{"formula": "Ti2Mg2SrO7", "sg": "Imm2", "case": "neutral vacant O site (VO) (next to 1 Mg and 2 Ti), 24 atoms per supercell", "xc": "r2SCAN meta-GGA", "remark": "doubtful: the moment doesn't fit the electron count, so bands are partly filled on this k-mesh", "total magnetic moment per cell [μB]": 1.875, "highest spin magnetic moment among all atomic sites [μB]": 0.312}
{"formula": "Al2InYN4", "sg": "I-4", "case": "neutral vacant Y site (VY), 40 atoms per supercell", "xc": "TM", "total magnetic moment per cell [μB]": 2.996, "highest spin magnetic moment among all atomic sites [μB]": 0.417}
{"formula": "CrMo2WN4", "sg": "P3m1", "case": "Sn substitutional on Cr (SnCr) (site 1 of 2), 25% Sn doping", "xc": "HSE06 hybrid DFT", "total magnetic moment per cell [μB]": 6.654, "highest spin magnetic moment among all atomic sites [μB]": 2.565}
{"formula": "ZnCe2BaS5", "sg": "I4/mcm", "case": "neutral vacant Ba site (VBa), 36 atoms per supercell", "xc": "r2SCAN meta-GGA", "total magnetic moment per cell [μB]": 6, "highest spin magnetic moment among all atomic sites [μB]": 0.826}
{"formula": "Tl3NaBr4", "sg": "Cmmm", "case": "Te substitutional on Br (TeBr) (next to 2 Na and 4 Tl), 25% Te doping", "xc": "WC", "remark": "doubtful", "total magnetic moment per cell [μB]": 0.324, "highest spin magnetic moment among all atomic sites [μB]": 0.084}
{"formula": "delafossite AgAlO2", "sg": "R-3m", "case": "Cr substituting for Al, 1 in 16", "xc": "EV93", "total magnetic moment per cell [μB]": 3.002, "highest spin magnetic moment among all atomic sites [μB]": 2.817}
{"formula": "SrCl4", "sg": "P-1", "case": "Te substitutional on Cl (TeCl) (site 3 of 4), sublattice concentration 1/24", "xc": "r2SCAN meta-GGA", "total magnetic moment per cell [μB]": 1, "highest spin magnetic moment among all atomic sites [μB]": 0.477}
{"formula": "AcOBr", "sg": "P4/nmm", "case": "neutral vacant Br site (VBr), 24 atoms per supercell", "xc": "DFT-LDA", "total magnetic moment per cell [μB]": 0.990, "highest spin magnetic moment among all atomic sites [μB]": 0.033}
{"formula": "Ca2GeSiN4", "sg": "I-4", "case": "Bi substitutional on Si (BiSi), sublattice concentration 1/4", "xc": "mBJ", "total magnetic moment per cell [μB]": 1, "highest spin magnetic moment among all atomic sites [μB]": 0.195}
{"formula": "Ta2In2CO7", "sg": "P1", "case": "pair in the middle configuration", "xc": "r2SCAN meta-GGA", "total magnetic moment per cell [μB]": 2, "highest spin magnetic moment among all atomic sites [μB]": 1.036}
{"formula": "H2CdO2", "sg": "Cm", "case": "Ag substitutional on Cd (AgCd), sublattice concentration 1/6", "xc": "DFT (PBEsol)", "total magnetic moment per cell [μB]": 1, "highest spin magnetic moment among all atomic sites [μB]": 0.442}
{"formula": "petedunnite (ZnCaSi2O6)", "sg": "C2/c", "case": "Ga substitutional on Si (GaSi), sublattice concentration 1/8", "xc": "DFT (PBEsol)", "total magnetic moment per cell [μB]": 1, "highest spin magnetic moment among all atomic sites [μB]": 0.217}
{"formula": "tetragonal YNbO4", "sg": "I41/a", "case": "Te substituting for Nb, 1 in 10", "xc": "r2SCAN+rVV10", "total magnetic moment per cell [μB]": 1, "highest spin magnetic moment among all atomic sites [μB]": 0.166}
{"formula": "corundum V2O3", "sg": "R-3c", "case": "Sn substitutional on vanadium (Sn_V), sublattice concentration 1/16", "xc": "HSE06 hybrid DFT", "total magnetic moment per cell [μB]": 31, "highest spin magnetic moment among all atomic sites [μB]": 1.758}
{"formula": "ZnMg5O6", "sg": "R32", "case": "neutral vacant Mg site (VMg) (site 1 of 2), 48 atoms per supercell", "xc": "DFT (PBEsol)", "total magnetic moment per cell [μB]": 0.000, "highest spin magnetic moment among all atomic sites [μB]": 0.243}
{"formula": "AgCNS", "sg": "Pnnm", "case": "Se substituting for N, 25% Se", "xc": "DFT-LDA", "total magnetic moment per cell [μB]": 1, "highest spin magnetic moment among all atomic sites [μB]": 0.308}
{"formula": "Mg2C3", "sg": "P21/c", "case": "Cl substituting for C (2-fold site), 1 in 18", "xc": "optB88-vdW", "total magnetic moment per cell [μB]": 1, "highest spin magnetic moment among all atomic sites [μB]": 0.247}
{"formula": "Zn2SeTe", "sg": "P3m1", "case": "Sb substitutional on Te (SbTe) (site 3 of 4), sublattice concentration 1/12", "xc": "DFT-LDA", "remark": "doubtful", "total magnetic moment per cell [μB]": 0.411, "highest spin magnetic moment among all atomic sites [μB]": 0.120}
{"formula": "beta-Sr2SiO4", "sg": "P21/c", "case": "Mg substituting for Si, 1 in 4", "xc": "TASK", "total magnetic moment per cell [μB]": 1.998, "highest spin magnetic moment among all atomic sites [μB]": 0.587}
{"formula": "Si2N2O", "sg": "Cmc2_1", "case": "Au substitutional on Si (AuSi), sublattice concentration 1/16", "xc": "r2SCAN+rVV10", "total magnetic moment per cell [μB]": 1, "highest spin magnetic moment among all atomic sites [μB]": 0.266}
{"formula": "Cu3Li12Se2Br13", "sg": "Cm", "case": "far configuration", "xc": "TM", "remark": "doubtful: the moment doesn't fit the electron count, so bands are partly filled on this k-mesh", "total magnetic moment per cell [μB]": 0.954, "highest spin magnetic moment among all atomic sites [μB]": 0.409}
{"formula": "CrCaF6", "sg": "R-3", "case": "Zn substitutional on Ca (ZnCa), sublattice concentration 1/4", "xc": "r2SCAN+rVV10", "total magnetic moment per cell [μB]": 8, "highest spin magnetic moment among all atomic sites [μB]": 1.720}
{"formula": "Ti3InN", "sg": "Pm-3m", "case": "Sn substituting for Ti, 4.17% Sn", "xc": "r2SCAN meta-GGA", "remark": "doubtful: the moment doesn't fit the electron count, so bands are partly filled on this k-mesh", "total magnetic moment per cell [μB]": 9.262, "highest spin magnetic moment among all atomic sites [μB]": 0.559}
{"formula": "AlInS3", "sg": "C2/m", "case": "neutral interstitial Al (Al_i), 30 atoms per supercell", "xc": "DFT-LDA", "remark": "doubtful: the moment doesn't fit the electron count, so bands are partly filled on this k-mesh", "total magnetic moment per cell [μB]": 0.820, "highest spin magnetic moment among all atomic sites [μB]": 0.162}
{"formula": "zircon-type ZrSiO4", "case": "W substitutional on Zr (WZr), sublattice concentration 1/8", "xc": "PBEsol+SOC", "remark": "doubtful: the moment doesn't fit the electron count, so bands are partly filled on this k-mesh", "total magnetic moment per cell [μB]": 1.836, "highest spin magnetic moment among all atomic sites [μB]": 1.334, "maximum absolute local orbital moment [μB]": 0.811}
{"formula": "scheelite VLuO4", "case": "Ge substitutional on O (Ge_O), sublattice concentration 1/16", "xc": "EV93", "total magnetic moment per cell [μB]": 1.995}
{"formula": "double perovskite CoSr2TeO6", "case": "Cr substitutional on Co (CrCo), sublattice concentration 1/4", "xc": "r2SCAN meta-GGA", "total magnetic moment per cell [μB]": 11.07, "highest spin magnetic moment among all atomic sites [μB]": 2.542}
{"formula": "Cs3PS3", "sg": "R3m", "case": "neutral vacant Cs site (VCs), 28 atoms per supercell", "xc": "r2SCAN meta-GGA", "total magnetic moment per cell [μB]": 1, "highest spin magnetic moment among all atomic sites [μB]": 0.208}
{"formula": "CrCoMgS4", "sg": "Imma", "case": "Nb substitutional on Cr (NbCr), sublattice concentration 1/4", "xc": "PBEsol+U", "total magnetic moment per cell [μB]": 11, "highest spin magnetic moment among all atomic sites [μB]": 3.180}
{"formula": "PdMg2O4", "sg": "Imma", "case": "Li substitutional on Mg (LiMg) (6-fold site), sublattice concentration 1/16", "xc": "r2SCAN+D3(BJ)", "total magnetic moment per cell [μB]": 0.987, "highest spin magnetic moment among all atomic sites [μB]": 0.114}
{"formula": "ScVO3", "sg": "Pnma", "case": "neutral V vacancy, 40-atom cell", "xc": "DFT (PBEsol)", "total magnetic moment per cell [μB]": 11, "highest spin magnetic moment among all atomic sites [μB]": 1.378}
{"formula": "KRb4F5", "sg": "Immm", "case": "neutral vacant F site (VF) (site 2 of 3), 30 atoms per supercell", "xc": "r2SCAN+D3(BJ)-ATM", "total magnetic moment per cell [μB]": 1, "highest spin magnetic moment among all atomic sites [μB]": 0.021}